First-principles data

Compound & Symmetry & Theory & Result \\
\hline
Mg1 Nd2 Ni2 & P4/mbm & r²SCAN & free-carrier plasma frequency 3.23 eV; v$_{F}$,rms 3.59 ×10⁵ m/s; ρ$_{0}$ × λ 18.3 ×10⁻¹⁶ Ω m²; ħω_p,min 3.04 eV; largest intraband plasma frequency 3.56 eV; best-axis ρλ 14.3 ×10⁻¹⁶ Ω m² \\
Au1 Cu2 Ni1 & I4/mmm & r²SCAN & free-carrier plasma frequency 6.13 eV; v$_{F}$,rms 6.10 ×10⁵ m/s; ρ$_{0}$ × λ 8.61 ×10⁻¹⁶ Ω m²; ħω_p,min 6.11 eV; largest intraband plasma frequency 6.16 eV; best-axis ρλ 8.58 ×10⁻¹⁶ Ω m² \\
Ga1 La1 Pt1 & P6$_{3}$/mmc & r²SCAN & free-carrier plasma frequency 4.24 eV; v$_{F}$,rms 4.59 ×10⁵ m/s; ρ$_{0}$ × λ 13.6 ×10⁻¹⁶ Ω m²; ħω_p,min 4.11 eV; largest intraband plasma frequency 4.49 eV; best-axis ρλ 11.6 ×10⁻¹⁶ Ω m² \\
Ag1 As2 Y1 & Pnma & r²SCAN & free-carrier plasma frequency 2.43 eV; v$_{F}$,rms 6.29 ×10⁵ m/s; ρ$_{0}$ × λ 57.7 ×10⁻¹⁶ Ω m²; ħω_p,min 0.72 eV; largest intraband plasma frequency 3.49 eV; best-axis ρλ 30.5 ×10⁻¹⁶ Ω m² \\
Cu1 Ir2 Rh2 & P$\bar{3}$m1 & r²SCAN & free-carrier plasma frequency 6.83 eV; v$_{F}$,rms 4.12 ×10⁵ m/s; ρ$_{0}$ × λ 5.07 ×10⁻¹⁶ Ω m²; ħω_p,min 5.00 eV; largest intraband plasma frequency 7.58 eV; best-axis ρλ 4.37 ×10⁻¹⁶ Ω m² \\
La5 Ru1 Sn3 & P6$_{3}$/mcm & r²SCAN & free-carrier plasma frequency 1.67 eV; v$_{F}$,rms 1.98 ×10⁵ m/s; ρ$_{0}$ × λ 40.6 ×10⁻¹⁶ Ω m²; ħω_p,min 1.30 eV; largest intraband plasma frequency 2.24 eV; best-axis ρλ 23.6 ×10⁻¹⁶ Ω m² \\
B3 H12 Th1 & Fm$\bar{3}$c & r²SCAN & free-carrier plasma frequency 1.78 eV; v$_{F}$,rms 2.37 ×10⁵ m/s; ρ$_{0}$ × λ 39.4 ×10⁻¹⁶ Ω m²; degree of spin polarization of the current 86 % \\
Ca2 Co4 Ge3 P1 & P4mm & r²SCAN & free-carrier plasma frequency 3.77 eV; v$_{F}$,rms 4.59 ×10⁵ m/s; ρ$_{0}$ × λ 16.4 ×10⁻¹⁶ Ω m²; ħω_p,min 3.66 eV; largest intraband plasma frequency 3.97 eV; best-axis ρλ 16.1 ×10⁻¹⁶ Ω m² \\
Mn2CrGe & F-43m & r²SCAN & free-carrier plasma frequency 3.86 eV; v$_{F}$,rms 4.28 ×10⁵ m/s; ρ$_{0}$ × λ 14.9 ×10⁻¹⁶ Ω m²; degree of spin polarization of the current -38 % \\
Cu1 Ir1 Si2 Y1 & I$\bar{4}$m2 & r²SCAN & free-carrier plasma frequency 4.59 eV; v$_{F}$,rms 4.86 ×10⁵ m/s; ρ$_{0}$ × λ 13.3 ×10⁻¹⁶ Ω m²; ħω_p,min 4.05 eV; largest intraband plasma frequency 5.52 eV; best-axis ρλ 9.58 ×10⁻¹⁶ Ω m² \\
Al12 Ba2 Cu7 & P$\bar{6}$ & r²SCAN & free-carrier plasma frequency 3.77 eV; v$_{F}$,rms 5.45 ×10⁵ m/s; ρ$_{0}$ × λ 19.8 ×10⁻¹⁶ Ω m²; ħω_p,min 2.94 eV; largest intraband plasma frequency 5.04 eV; best-axis ρλ 11.6 ×10⁻¹⁶ Ω m² \\
Ag1 Zn3 Zr4 & P4/mmm & r²SCAN & free-carrier plasma frequency 3.13 eV; v$_{F}$,rms 2.60 ×10⁵ m/s; ρ$_{0}$ × λ 14.7 ×10⁻¹⁶ Ω m²; ħω_p,min 3.00 eV; largest intraband plasma frequency 3.19 eV; best-axis ρλ 13.6 ×10⁻¹⁶ Ω m² \\